At the PET-MAD-S 1.6 (machine-learned potential) level, a neutral Ga vacancy (site 2 of 3) in Ca2Rh3NiGa4 (P-4m2) (30-atom cell, from the pure elements) shows a defect formation energy of 1.89 eV. According to r²SCAN, a neutral tantalum-on-hafnium antisite (TaHf) in Hf2Ta2C3 (P-1) (35-atom cell, from the pure elements) has a defect formation energy of 0.70 eV. At the r²SCAN level, a neutral Ga-on-Sb antisite in GaGeSb (R-3m) (24-atom cell, from the pure elements) shows a defect formation energy of 0.95 eV. At the r2SCAN+D3(BJ)-ATM level, a neutral scandium-on-titanium antisite (ScTi) (site 1 of 2) in ScTi3 (Pmmn) (32-atom cell, Ti-rich) shows a defect formation energy of 0.02 eV. According to r²SCAN, a neutral tungsten-on-titanium antisite (W_Ti) (14-fold site) in Ti2V5W5 (P3m1) (36-atom cell, from the pure elements) has a defect formation energy of -0.26 eV. According to LDA, a neutral niobium-on-aluminum antisite (NbAl) (next to 6 Al and 6 Ti) in TiNbAlN (P-6m2) (32-atom cell, from the pure elements) (remark: doubtful: it includes the strain energy of another functional's geometry) has a defect formation energy of 1.07 eV. At the GGA-PBEsol level, a neutral Ar interstitial in Mg14AlSn (Amm2) (32-atom cell, from the pure elements) shows a defect formation energy of 4.27 eV. At the HSE level, a neutral tungsten-site vacancy (VW) (site 3 of 3) in TaW3Se7Te (P3m1) (48-atom cell, from the pure elements) (remark: doubtful: it includes the strain energy of another functional's geometry) shows a defect formation energy of 5.63 eV. At the r²SCAN level, a neutral carbon-site vacancy (VC) (next to 4 Si) in Ti2Si3C5 (Imm2) (50-atom cell, from the pure elements) shows a defect formation energy of 2.84 eV. According to r²SCAN, a neutral silicon-site vacancy (VSi) in ordered Ni2Ge0.5Si0.5 (P4mm) (24-atom cell, from the pure elements) has a defect formation energy of 3.16 eV. According to MACE-MPA-0 (machine-learned potential), a neutral sulfur-on-palladium antisite (SPd) in PdGeS (Pca21) (24-atom cell, from the pure elements) has a defect formation energy of 1.00 eV. According to r2SCAN-L, a neutral magnesium-on-titanium antisite (MgTi) in MgTiZn6 (P4/mmm) (32-atom cell, from the pure elements) (remark: doubtful: it includes the strain energy of another functional's geometry) has a defect formation energy of 0.59 eV. At the HSE level, a neutral Ti vacancy (site 3 of 3) in HfWTi3C5 (R3m) (40-atom cell, from the pure elements) (remark: doubtful: it includes the strain energy of another functional's geometry) shows a defect formation energy of 10.24 eV. According to TM, a neutral rhodium-site vacancy (VRh) in MgRh2Si (Cmcm) (24-atom cell, from the pure elements) (remark: doubtful: it includes the strain energy of another functional's geometry) has a defect formation energy of 2.17 eV. At the N12 level, a neutral tin-on-selenium antisite (SnSe) (site 2 of 3) in Hf3SnSe8 (P2/m) (24-atom cell, from the pure elements) (remark: doubtful: it includes the strain energy of another functional's geometry) shows a defect formation energy of 0.92 eV. According to MS0, a neutral barium-site vacancy (VBa) (12-fold site) in Ba3LaFe2O9 (P-3m1) (30-atom cell, from the pure elements) (remark: doubtful: it includes the strain energy of another functional's geometry) has a defect formation energy of 7.64 eV. At the r²SCAN level, a neutral indium-site vacancy (VIn) (site 5 of 7) in In7AlP4As4 (Pm) (32-atom cell, from the pure elements) (remark: doubtful: a missing or small moment may come from starting with too little spin, or none) shows a defect formation energy of 4.10 eV. At the r2SCAN+D4 level, a neutral antimony-site vacancy (VSb) (site 1 of 3) in In6Ga2As5Sb3 (Cm) (32-atom cell, from the pure elements) (remark: doubtful: it includes the strain energy of another functional's geometry) shows a defect formation energy of 2.43 eV. According to r²SCAN, a neutral silver-on-copper antisite (AgCu) (site 2 of 3) in AgCu7 (Cmmm) (32-atom cell, Cu-rich) has a defect formation energy of -0.04 eV. At the MACE-MPA-0 (machine-learned potential) level, a neutral O interstitial in HfZr2C2N (P3m1) (24-atom cell, from the pure elements) shows a defect formation energy of 0.16 eV. According to PET-MAD-S 1.6 (machine-learned potential), a neutral palladium-on-gallium antisite (PdGa) (site 1 of 3) in Ba2Pt3PdGa4 (C222) (30-atom cell, from the pure elements) has a defect formation energy of 0.62 eV. At the GGA-PBEsol level, a neutral palladium-site vacancy (VPd) (site 2 of 4) in CaMg2Pd9 (P4/mmm) (24-atom cell, from the pure elements) shows a defect formation energy of 1.35 eV. At the revTPSS level, neutral interstitial phosphorus (P_i) in InGa5Al2P8 (Pm) (32-atom cell, from the pure elements) (remark: doubtful: it includes the strain energy of another functional's geometry) shows a defect formation energy of 3.25 eV. At the r²SCAN level, a neutral ruthenium-site vacancy (VRu) in La2RuZn3 (R-3m) (24-atom cell, from the pure elements) shows a defect formation energy of 0.98 eV.